Relaxed structures from a DFT study of these cases:
- an O vacancy with added 2 H near the interface of monoclinic HfO2(001) on amorphous SiO2
- an O vacancy near the interface of monoclinic HfO2(001) on amorphous SiO2

They can include metastable forms and reference structures, such as a clean host or a free molecule. Learned potentials proposed many of the starting structures, and made any amorphous part.

A periodic cell (H2Hf50O177Si39, charge +2), relaxed in r2SCAN:
268
Lattice="11.4649 0 0 0.1224 11.5557 0 0 0 26.6217" pbc="T T T"
O 0.527 4.08 0.031
O 10.477 1.841 0.078
O 2.884 8.643 0.076
O 7.935 8.861 0.114
O 3.437 11.317 0.093
O 1.182 6.732 0.202
O 6.101 4.16 0.277
O 2.765 2.29 0.497
O 0.588 9.306 0.493
O 7.445 0.265 0.597
O 9.649 5.288 0.551
Hf 5.675 11.408 0.637
O 5.478 7.009 0.734
Hf 3.564 6.783 0.901
Hf 9.993 9.022 0.951
Hf 0.766 2.237 1.19
Hf 7.72 4.511 1.195
Hf 9.116 0.798 1.368
Hf 4.687 3.191 1.351
Hf 2.394 10.094 1.532
Hf 0.128 5.586 1.559
O 3.584 4.913 1.744
Hf 6.817 8.013 1.662
O 1.176 0.313 1.769
O 8.28 2.704 1.782
O 5.825 9.743 1.88
O 10.631 7.365 2.001
O 5.452 1.458 2.352
O 7.737 6.175 2.447
O 10.116 10.702 2.389
O 0.9 3.775 2.525
O 3.274 8.354 2.561
O 10.799 1.756 2.723
O 8.605 8.679 2.723
O 6.275 4.041 2.797
O 1.641 6.275 2.843
O 3.821 10.963 2.807
O 3.515 2.855 3.212
O 10.324 5.125 3.236
O 8.123 0.566 3.263
O 1.223 9.735 3.265
O 5.873 7.591 3.485
Hf 0.198 0.004 3.625
Hf 7.121 2.301 3.634
Hf 2.604 4.625 3.673
Hf 9.492 6.973 3.683
Hf 4.819 9.356 3.736
Hf 3.956 1.066 4.003
Hf 10.849 3.359 4.118
Hf 6.306 5.699 4.135
Hf 1.758 7.939 4.106
Hf 8.656 10.317 4.067
O 1.917 0.794 4.409
O 8.84 3.037 4.489
O 4.306 5.396 4.474
O 6.64 10.047 4.452
O 11.213 7.567 4.573
O 5.847 1.324 5.021
O 10.529 10.553 5.043
O 1.286 3.643 5.092
O 8.207 5.929 5.103
O 3.627 8.258 5.157
O 11.125 1.472 5.332
O 6.581 3.794 5.36
O 2.044 6.085 5.433
O 8.935 8.389 5.384
O 4.367 10.726 5.388
O 3.572 2.074 5.886
O 1.349 8.986 5.929
O 8.264 11.315 5.92
O 10.481 4.381 5.956
O 5.947 6.607 6.041
Hf 1.57 1.753 6.255
Hf 8.475 4.045 6.298
Hf 3.917 6.367 6.348
Hf 10.839 8.627 6.327
Hf 6.279 10.972 6.278
Hf 9.894 0.418 6.682
Hf 5.299 2.769 6.656
Hf 7.702 7.333 6.745
Hf 3.083 9.665 6.731
Hf 0.746 5.074 6.766
O 2.125 11.462 7.046
O 8.943 2.227 7.137
O 6.699 9.116 7.085
O 4.366 4.562 7.155
O 11.275 6.864 7.248
O 6.176 1.078 7.644
O 1.63 3.376 7.711
O 10.85 10.282 7.652
O 8.554 5.643 7.754
O 3.981 7.962 7.765
O 0.071 1.304 7.946
O 6.993 3.616 7.961
O 4.779 10.517 8.034
O 2.423 5.936 8.066
O 9.306 8.191 8.082
O 8.785 0.064 8.527
O 4.235 2.465 8.496
O 1.986 9.314 8.523
O 11.114 4.715 8.631
O 6.634 7.01 8.678
Hf 7.886 1.849 8.88
Hf 5.667 8.773 8.873
Hf 1.059 11.134 8.861
Hf 3.288 4.234 8.958
Hf 10.211 6.513 9.075
Hf 4.651 0.692 9.234
Hf 7.079 5.149 9.332
Hf 0.135 2.902 9.357
Hf 2.471 7.585 9.43
Hf 9.365 9.839 9.354
O 2.697 0.254 9.656
O 7.298 9.575 9.758
O 9.596 2.445 9.871
O 5.086 4.897 9.91
O 0.52 7.125 9.912
O 11.238 10.135 10.197
O 6.524 0.769 10.266
O 1.988 3.194 10.302
O 8.852 5.386 10.412
O 4.442 7.855 10.419
O 0.445 0.999 10.54
O 7.272 3.275 10.515
H 5.129 10.215 10.599
O 2.817 5.611 10.671
O 9.711 7.89 10.805
O 4.292 1.672 11.036
O 2.11 8.816 11.146
O 8.97 10.93 11.162
O 11.203 3.891 11.254
Hf 2.302 1.192 11.519
H 6.539 7.303 11.494
Hf 9.176 3.628 11.575
O 6.626 6.329 11.623
Hf 7.1 10.454 11.633
Hf 4.571 5.807 11.697
Hf 0.144 8.244 11.729
Hf 6.111 2.161 11.796
Hf 10.762 11.534 11.847
Hf 3.858 9.381 11.934
Hf 1.494 4.556 12.053
O 7.468 8.68 12.318
O 3.083 11.106 12.265
O 4.988 3.851 12.521
Hf 8.591 7.048 12.51
O 1.445 6.815 12.576
O 10.987 9.818 12.706
O 9.648 1.66 12.794
O 2.521 2.864 12.836
O 7.221 0.672 12.876
O 7.611 3.076 13.023
O 3.963 7.638 13.032
O 5.473 10.493 13.035
O 0.754 0.615 13.111
O 9.338 4.989 13.088
O 3.227 5.332 13.325
O 10.555 7.069 13.273
O 4.764 1.56 13.573
Si 3.964 3.059 13.569
Si 2.658 6.832 13.646
Si 8.259 1.715 13.653
O 0.443 4.707 13.694
Si 10.587 5.545 14.015
Si 5.045 0.017 14.229
O 1.606 9.784 14.253
O 8.191 7.026 14.438
Si 0.876 11.274 14.457
O 3.951 10.955 15.045
O 10.819 11.067 15.02
O 3.836 3.439 15.081
O 2.236 7.369 15.103
O 8.2 1.687 15.267
O 6.157 0.233 15.358
O 10.373 5.348 15.598
Si 1.588 8.793 15.566
O 8.949 9.235 15.642
O 1.586 0.402 15.68
Si 8.302 7.746 15.87
O 11.504 8.697 15.985
Si 10.369 9.876 16.047
Si 6.887 1.377 16.236
Si 2.95 11.101 16.303
O 5.982 2.723 16.401
Si 4.587 3.563 16.504
O 6.822 7.822 16.469
O 4.763 5.148 16.727
O 2.46 9.589 16.685
O 9.166 7.005 17.043
Si 10.324 5.881 17.137
O 3.491 0.326 17.53
O 0.286 6.531 17.528
O 10.329 10.501 17.512
O 3.537 2.969 17.56
O 7.201 0.778 17.694
O 4.608 7.695 17.665
Si 6.108 8.319 17.82
O 6.331 9.909 17.846
Si 4.27 6.124 17.936
O 2.707 5.954 18.204
O 10.054 4.758 18.305
Si 3.108 1.66 18.394
O 1.533 1.615 18.709
Si 7.046 11.075 18.716
Si 1.283 6.395 18.796
Si 10.099 10.643 19.1
O 5.129 5.616 19.204
O 6.691 7.732 19.224
O 8.492 10.683 19.349
O 10.73 0.425 19.578
O 1.411 7.794 19.572
O 4.012 1.695 19.71
Si 10.774 4.434 19.763
O 0.69 5.278 19.796
Si 0.433 1.487 19.905
O 10.793 9.4 19.876
O 5.969 11.35 19.882
O 11.132 2.891 20.003
Si 6.218 6.434 20.068
O 7.481 5.497 20.37
Si 0.777 8.96 20.469
O 1.846 10.188 20.459
Si 4.862 0.764 20.712
O 9.863 4.859 21.031
O 1.247 1.051 21.26
O 5.901 1.695 21.512
O 5.479 6.804 21.472
Si 8.382 5.014 21.621
Si 2.237 11.265 21.623
O 3.848 11.546 21.606
O 5.246 4.174 21.956
O 0.585 8.495 22.017
O 7.778 3.592 22.179
Si 6.277 2.992 22.37
Si 5.04 5.674 22.542
O 8.325 6.166 22.785
O 1.736 10.611 23.045
O 3.54 5.801 23.066
Si 0.763 9.326 23.392
O 6.052 2.479 23.903
O 5.982 5.792 23.858
O 10.788 9.792 23.946
Si 7.367 6.565 24.043
O 10.12 0.687 24.305
O 1.672 4.73 24.338
O 7.092 8.131 24.289
O 11.247 2.971 24.388
Si 3.199 5.17 24.524
O 8.281 10.385 24.479
O 3.518 1.403 24.57
O 1.338 8.379 24.575
O 10.652 5.472 24.755
Si 9.809 10.749 24.778
Si 4.786 2.42 24.877
O 4.087 3.865 24.922
Si 0.31 4.356 25.04
Si 11.082 1.601 25.176
Si 7.269 9.403 25.282
O 8.088 5.995 25.399
O 1.111 1.056 25.669
O 3.46 6.219 25.675
O 5.935 10.194 25.698
Si 9.657 6.193 25.792
Si 2.746 1.079 25.959
O 10.116 7.705 26.007
Si 1.385 8.211 26.171
O 5.194 1.819 26.355
O 9.969 10.765 26.404

A periodic cell (H2Hf50O177Si39, charge +2), relaxed in r2SCAN:
268
Lattice="11.4649 0 0 0.1224 11.5557 0 0 0 26.6217" pbc="T T T"
O 0.53 4.088 0.035
O 10.48 1.851 0.082
O 2.886 8.652 0.085
O 7.933 8.858 0.115
O 3.44 11.326 0.098
O 1.184 6.741 0.202
O 6.108 4.168 0.294
O 2.772 2.299 0.509
O 9.649 5.301 0.549
O 0.591 9.317 0.499
O 7.447 0.272 0.604
Hf 5.678 11.414 0.639
O 5.473 7.009 0.767
Hf 3.558 6.788 0.914
Hf 9.995 9.03 0.949
Hf 0.769 2.248 1.196
Hf 7.728 4.522 1.207
Hf 9.12 0.809 1.369
Hf 4.691 3.198 1.36
Hf 2.4 10.106 1.538
Hf 0.132 5.592 1.557
Hf 6.82 8.021 1.673
O 1.179 0.324 1.772
O 8.285 2.716 1.79
O 3.584 4.916 1.752
O 5.829 9.749 1.889
O 10.636 7.372 1.997
O 5.457 1.47 2.361
O 10.121 10.716 2.392
O 0.907 3.787 2.532
O 7.743 6.186 2.458
O 3.284 8.365 2.57
O 10.801 1.769 2.727
O 8.613 8.692 2.72
O 6.286 4.059 2.818
O 1.651 6.288 2.835
O 3.827 10.976 2.811
O 3.531 2.873 3.235
O 10.326 5.133 3.233
O 8.128 0.582 3.264
O 1.232 9.747 3.273
O 5.898 7.607 3.522
Hf 0.205 0.018 3.629
Hf 7.129 2.314 3.644
Hf 2.61 4.64 3.68
Hf 9.497 6.981 3.674
Hf 4.824 9.367 3.744
Hf 3.962 1.076 4.013
Hf 10.846 3.369 4.127
Hf 1.762 7.944 4.105
Hf 8.665 10.334 4.061
Hf 6.316 5.707 4.16
O 1.922 0.812 4.409
O 8.837 3.056 4.503
O 4.316 5.429 4.48
O 6.649 10.061 4.456
O 11.214 7.581 4.568
O 5.856 1.34 5.029
O 10.536 10.561 5.044
O 1.287 3.652 5.097
O 8.216 5.954 5.113
O 3.628 8.266 5.164
O 11.128 1.482 5.333
O 6.587 3.818 5.387
O 2.044 6.092 5.423
O 8.934 8.411 5.374
O 4.374 10.733 5.391
O 3.581 2.063 5.91
O 1.351 8.983 5.933
O 8.272 11.328 5.912
O 10.477 4.398 5.961
O 5.964 6.606 6.124
Hf 1.573 1.762 6.264
Hf 8.474 4.057 6.329
Hf 10.846 8.636 6.326
Hf 6.291 10.994 6.273
Hf 3.913 6.382 6.357
Hf 9.903 0.423 6.686
Hf 5.303 2.787 6.675
Hf 7.731 7.38 6.72
Hf 3.072 9.674 6.727
Hf 0.751 5.077 6.766
O 2.111 11.457 7.032
O 8.952 2.232 7.141
O 4.345 4.57 7.138
O 6.673 9.136 7.122
O 11.269 6.87 7.243
O 6.175 1.084 7.651
O 1.639 3.385 7.71
O 10.86 10.281 7.652
O 8.496 5.675 7.774
O 4.026 7.972 7.777
O 0.081 1.304 7.948
O 7.006 3.603 7.998
O 4.744 10.577 8.027
O 2.417 5.966 8.052
O 9.29 8.202 8.061
O 8.772 0.045 8.507
O 4.264 2.516 8.521
O 2.014 9.317 8.534
O 11.121 4.709 8.618
Hf 7.901 1.832 8.895
O 6.789 7.141 8.89
Hf 5.554 8.927 8.904
Hf 1.07 11.136 8.869
Hf 3.286 4.275 8.97
Hf 10.216 6.502 9.07
Hf 4.65 0.746 9.255
Hf 0.146 2.903 9.366
Hf 7.113 5.069 9.45
Hf 9.38 9.839 9.362
Hf 2.46 7.574 9.474
H 7.434 7.618 9.452
O 2.697 0.295 9.643
O 7.29 9.533 9.795
O 9.615 2.416 9.872
O 5.102 4.958 9.85
O 0.51 7.099 9.934
O 11.238 10.139 10.189
O 6.528 0.776 10.274
O 2.011 3.214 10.296
O 8.947 5.322 10.387
O 4.429 7.926 10.406
O 0.454 0.997 10.544
O 7.297 3.255 10.537
H 5.097 10.254 10.558
O 2.865 5.648 10.66
O 9.649 7.883 10.735
O 4.296 1.68 11.053
O 8.976 10.956 11.139
O 2.076 8.806 11.167
O 11.241 3.856 11.264
Hf 2.298 1.217 11.531
Hf 9.221 3.595 11.609
O 6.717 6.104 11.588
Hf 4.733 5.852 11.7
Hf 7.126 10.438 11.674
Hf 6.124 2.141 11.831
Hf 11.546 8.198 11.752
Hf 10.772 11.526 11.849
Hf 3.827 9.387 11.932
Hf 1.541 4.589 12.047
O 3.067 11.123 12.248
O 7.575 8.754 12.448
O 5.014 3.846 12.503
Hf 8.41 6.987 12.479
O 1.456 6.822 12.596
O 10.986 9.806 12.697
O 9.658 1.641 12.812
O 2.533 2.881 12.84
O 7.238 0.643 12.903
O 7.614 3.042 13.045
O 3.995 7.655 13.022
O 5.454 10.51 13.019
O 0.748 0.615 13.123
O 9.351 4.912 13.11
O 10.489 7.032 13.205
O 3.282 5.342 13.312
O 4.774 1.575 13.578
Si 3.98 3.093 13.561
Si 2.699 6.831 13.634
Si 8.272 1.692 13.677
O 0.466 4.726 13.673
Si 10.588 5.538 13.986
Si 5.04 0.026 14.228
O 1.618 9.785 14.247
O 8.101 6.903 14.425
Si 0.869 11.265 14.464
O 3.937 10.975 15.037
O 10.813 11.029 15.019
O 3.862 3.454 15.079
O 2.288 7.373 15.095
O 8.213 1.66 15.29
O 6.147 0.231 15.366
O 8.965 9.136 15.544
O 10.406 5.362 15.577
Si 1.611 8.783 15.552
O 1.566 0.396 15.694
Si 8.262 7.681 15.824
O 11.524 8.655 15.951
Si 10.357 9.802 16.004
Si 6.888 1.366 16.248
Si 2.942 11.104 16.303
O 5.996 2.72 16.411
O 6.794 7.843 16.441
Si 4.605 3.567 16.505
O 4.781 5.151 16.741
O 2.462 9.588 16.681
O 9.107 6.948 17.018
Si 10.302 5.865 17.12
O 3.487 0.328 17.529
O 10.254 10.39 17.482
O 3.547 2.972 17.554
O 0.234 6.551 17.558
O 7.195 0.767 17.707
O 4.593 7.695 17.664
Si 6.097 8.314 17.807
Si 4.248 6.126 17.933
O 6.318 9.904 17.859
O 2.677 5.953 18.16
O 10.041 4.722 18.272
Si 3.11 1.667 18.387
O 1.533 1.635 18.693
Si 7.04 11.064 18.729
Si 1.261 6.37 18.792
Si 10.085 10.594 19.069
O 5.075 5.626 19.226
O 6.687 7.709 19.201
O 8.485 10.668 19.362
O 10.747 0.379 19.488
O 1.405 7.743 19.611
O 4.008 1.696 19.707
Si 10.755 4.397 19.731
O 0.688 5.216 19.764
Si 0.416 1.462 19.864
O 10.788 9.369 19.867
O 5.967 11.348 19.896
O 11.081 2.847 19.98
Si 6.199 6.427 20.06
O 7.455 5.475 20.353
Si 0.766 8.931 20.475
O 1.841 10.154 20.456
Si 4.849 0.762 20.713
O 9.849 4.847 20.997
O 1.216 1.022 21.226
O 5.878 1.694 21.525
O 5.488 6.811 21.476
Si 8.372 5.005 21.597
Si 2.22 11.251 21.605
O 3.828 11.543 21.596
O 5.242 4.179 21.965
O 0.564 8.488 22.028
O 7.773 3.586 22.171
Si 6.271 2.993 22.372
Si 5.044 5.682 22.546
O 8.322 6.164 22.759
O 1.721 10.613 23.037
O 3.546 5.812 23.076
Si 0.753 9.329 23.394
O 6.058 2.486 23.909
O 5.989 5.801 23.86
Si 7.378 6.572 24.024
O 10.781 9.795 23.956
O 10.125 0.695 24.31
O 1.685 4.729 24.348
O 7.106 8.139 24.278
O 11.25 2.981 24.392
Si 3.211 5.179 24.533
O 8.277 10.4 24.488
O 3.522 1.416 24.578
O 1.34 8.391 24.581
O 10.668 5.486 24.756
Si 9.806 10.759 24.782
Si 4.794 2.429 24.884
O 4.1 3.877 24.936
Si 0.318 4.364 25.042
Si 11.086 1.611 25.18
Si 7.27 9.404 25.282
O 8.101 6.003 25.379
O 1.115 1.07 25.677
O 3.468 6.229 25.686
O 5.936 10.193 25.705
Si 9.663 6.204 25.787
Si 2.751 1.091 25.966
O 10.121 7.716 26.008
Si 1.387 8.222 26.175
O 5.2 1.826 26.363
O 9.968 10.775 26.41

A periodic cell (H2Hf50O177Si39, charge +2), relaxed in r2SCAN:
268
Lattice="11.4649 0 0 0.1224 11.5557 0 0 0 26.6217" pbc="T T T"
O 0.534 4.079 0.037
O 10.486 1.837 0.088
O 2.886 8.643 0.079
O 7.94 8.846 0.109
O 3.447 11.318 0.1
O 1.187 6.731 0.207
O 6.121 4.159 0.292
O 2.775 2.291 0.504
O 9.646 5.29 0.541
O 0.592 9.305 0.501
O 7.453 0.263 0.599
Hf 5.685 11.402 0.637
O 5.477 7.01 0.736
Hf 3.565 6.779 0.905
Hf 9.997 9.016 0.955
Hf 0.775 2.235 1.199
Hf 7.737 4.502 1.214
Hf 9.123 0.791 1.376
Hf 4.7 3.187 1.36
Hf 2.401 10.092 1.538
Hf 0.129 5.583 1.562
O 3.594 4.909 1.749
Hf 6.819 8.009 1.664
O 1.185 0.312 1.777
O 8.293 2.696 1.799
O 5.836 9.744 1.889
O 10.632 7.359 2.006
O 5.457 1.452 2.36
O 10.122 10.697 2.397
O 0.901 3.774 2.532
O 7.741 6.172 2.458
O 3.28 8.351 2.565
O 10.806 1.751 2.733
O 8.608 8.675 2.726
O 6.284 4.032 2.813
O 1.646 6.272 2.842
O 3.825 10.958 2.819
O 3.519 2.85 3.217
O 10.319 5.117 3.235
O 8.124 0.557 3.268
O 1.227 9.73 3.268
O 5.875 7.587 3.486
Hf 0.204 -0.001 3.632
Hf 7.129 2.293 3.65
Hf 2.609 4.622 3.675
Hf 9.493 6.969 3.689
Hf 4.825 9.352 3.745
Hf 3.964 1.063 4.012
Hf 10.846 3.355 4.129
Hf 6.31 5.697 4.143
Hf 1.763 7.936 4.109
Hf 8.66 10.311 4.074
O 1.924 0.784 4.421
O 8.841 3.029 4.51
O 4.311 5.393 4.476
O 6.646 10.034 4.471
O 11.218 7.562 4.576
O 5.854 1.321 5.034
O 1.288 3.637 5.096
O 8.212 5.923 5.118
O 10.533 10.547 5.051
O 3.63 8.254 5.162
O 11.131 1.464 5.341
O 6.586 3.796 5.379
O 2.049 6.079 5.429
O 8.939 8.384 5.387
O 4.376 10.719 5.403
O 3.579 2.071 5.892
O 1.355 8.986 5.931
O 8.269 11.32 5.921
O 10.482 4.381 5.963
O 5.949 6.618 6.039
Hf 1.579 1.744 6.263
Hf 8.472 4.051 6.322
Hf 3.919 6.366 6.349
Hf 10.844 8.624 6.329
Hf 6.287 10.967 6.292
Hf 9.899 0.41 6.689
Hf 5.304 2.774 6.672
Hf 3.089 9.656 6.743
Hf 0.754 5.065 6.763
Hf 7.705 7.327 6.757
O 8.954 2.226 7.149
O 6.728 9.125 7.12
O 2.143 11.458 7.066
O 4.36 4.561 7.152
O 11.286 6.859 7.248
O 6.18 1.078 7.661
O 1.633 3.368 7.711
O 10.854 10.279 7.657
O 8.566 5.648 7.782
O 3.988 7.954 7.773
O 0.081 1.289 7.953
O 7 3.627 7.992
O 4.792 10.507 8.049
O 2.413 5.938 8.061
O 9.317 8.191 8.078
O 8.761 0.042 8.53
O 4.23 2.462 8.502
O 1.983 9.299 8.529
O 11.127 4.706 8.631
O 6.631 7.001 8.667
Hf 7.892 1.857 8.873
Hf 5.666 8.753 8.891
Hf 1.064 11.118 8.87
Hf 3.294 4.246 8.964
Hf 10.219 6.501 9.059
Hf 4.641 0.691 9.239
Hf 0.158 2.894 9.355
Hf 7.084 5.18 9.417
Hf 2.464 7.563 9.45
Hf 9.361 9.824 9.357
O 2.706 0.226 9.683
O 7.304 9.507 9.841
O 9.624 2.412 9.866
O 5.086 4.883 9.888
O 0.497 7.122 9.941
O 11.217 10.128 10.2
O 6.521 0.746 10.284
O 2.014 3.191 10.3
O 8.929 5.374 10.443
O 4.426 7.868 10.416
O 0.464 0.984 10.545
O 7.314 3.242 10.518
H 5.116 10.239 10.598
O 2.845 5.635 10.653
O 9.635 7.894 10.804
O 4.306 1.671 11.041
O 2.084 8.834 11.153
O 8.961 10.934 11.173
O 11.241 3.858 11.255
Hf 2.312 1.198 11.533
O 6.7 6.129 11.545
Hf 9.223 3.572 11.575
Hf 7.068 10.569 11.575
Hf 4.709 5.864 11.674
Hf 6.115 2.206 11.809
Hf 0.104 8.22 11.756
Hf 10.771 11.527 11.844
Hf 3.824 9.392 11.919
Hf 1.55 4.578 12.029
Hf 8.5 6.859 12.34
O 3.117 11.137 12.313
O 5.008 3.847 12.528
O 7.501 8.756 12.508
O 1.467 6.843 12.592
O 10.994 9.822 12.713
O 9.651 1.654 12.8
O 2.534 2.876 12.835
O 7.222 0.695 12.874
O 7.624 3.085 13.04
O 3.999 7.687 13.041
O 5.513 10.486 13.04
O 0.748 0.607 13.115
O 9.351 4.951 13.072
O 10.515 7.034 13.21
O 3.284 5.36 13.297
H 7.165 8.738 13.415
O 4.765 1.563 13.585
Si 3.974 3.074 13.569
Si 2.704 6.846 13.633
Si 8.264 1.725 13.665
O 0.474 4.718 13.659
Si 10.607 5.537 13.97
Si 5.045 0.018 14.226
O 1.621 9.775 14.246
O 8.064 6.965 14.311
Si 0.876 11.257 14.458
O 10.827 11.031 15.038
O 3.836 3.448 15.081
O 2.288 7.367 15.102
O 3.968 10.934 15.05
O 8.208 1.678 15.277
O 6.167 0.227 15.35
O 10.39 5.325 15.549
O 8.972 9.121 15.483
Si 1.61 8.777 15.554
O 1.595 0.398 15.667
Si 8.259 7.664 15.753
O 11.521 8.644 15.944
Si 10.352 9.787 15.989
Si 6.888 1.369 16.239
Si 2.953 11.097 16.297
O 5.985 2.716 16.397
O 6.794 7.854 16.378
Si 4.594 3.565 16.499
O 4.777 5.15 16.724
O 2.45 9.59 16.686
O 9.083 6.916 16.948
Si 10.282 5.838 17.09
O 3.493 0.331 17.52
O 0.205 6.536 17.533
O 10.201 10.338 17.476
O 3.545 2.977 17.558
O 4.602 7.693 17.625
O 7.194 0.765 17.696
Si 6.11 8.301 17.766
O 6.337 9.89 17.838
Si 4.236 6.131 17.908
O 2.66 5.973 18.119
O 10.018 4.701 18.243
Si 3.104 1.666 18.38
O 1.525 1.629 18.671
Si 7.033 11.06 18.717
Si 1.24 6.357 18.765
Si 10.066 10.574 19.062
O 5.046 5.628 19.209
O 6.698 7.674 19.152
O 10.746 0.358 19.443
O 8.47 10.672 19.37
O 1.366 7.72 19.6
O 3.99 1.695 19.707
Si 10.74 4.374 19.701
O 0.68 5.181 19.718
Si 0.405 1.443 19.839
O 10.765 9.356 19.872
O 5.941 11.341 19.868
O 11.059 2.823 19.954
Si 6.191 6.411 20.033
O 7.439 5.448 20.324
O 1.827 10.128 20.445
Si 0.744 8.911 20.474
Si 4.834 0.752 20.703
O 9.838 4.836 20.964
O 1.2 0.999 21.201
O 5.868 1.679 21.514
O 5.489 6.8 21.452
Si 8.361 4.99 21.571
Si 2.205 11.23 21.59
O 3.813 11.526 21.579
O 5.242 4.17 21.955
O 0.551 8.47 22.027
O 7.77 3.57 22.149
Si 6.266 2.979 22.361
Si 5.046 5.676 22.532
O 8.317 6.156 22.724
O 1.709 10.597 23.023
O 3.55 5.804 23.067
Si 0.745 9.313 23.393
O 5.995 5.803 23.841
O 6.061 2.471 23.898
Si 7.388 6.568 24.002
O 10.775 9.782 23.954
O 10.13 0.684 24.314
O 1.695 4.703 24.342
O 7.119 8.136 24.261
O 11.249 2.971 24.398
Si 3.216 5.168 24.525
O 8.277 10.398 24.49
O 3.527 1.408 24.578
O 1.336 8.38 24.579
O 10.685 5.481 24.754
Si 9.807 10.75 24.787
Si 4.8 2.42 24.881
O 4.115 3.871 24.927
Si 0.327 4.352 25.044
Si 11.09 1.6 25.186
O 8.117 5.996 25.348
Si 7.275 9.394 25.278
O 1.12 1.056 25.676
O 3.463 6.219 25.677
O 5.939 10.177 25.704
Si 9.671 6.194 25.78
Si 2.756 1.081 25.967
O 10.13 7.704 26.011
Si 1.386 8.21 26.176
O 5.208 1.819 26.359
O 9.972 10.762 26.413
